DFT results

| compound | space group | theory | energy of formation [eV/atom] |
|---|---|---|---|
| Sr3Lu2Si3O12 | Ia-3d | r²SCAN | -3.41 |